| crystal | space group | case | functional | energy of formation [eV] |
|---|---|---|---|---|
| Fe4Pt3Ni9 | Cmmm | V_Fe⁰ (next to 8 Ni and 4 Pt), pure-element reservoirs, 32-atom supercell | PET-OMat-S (machine-learned potential) | 1.35 |
| MgPb2S2Se | P3m1 | neutral Pb vacancy (next to 3 S and 3 Se), 24-atom cell, from the pure elements | r2SCAN+rVV10 | 2.68 |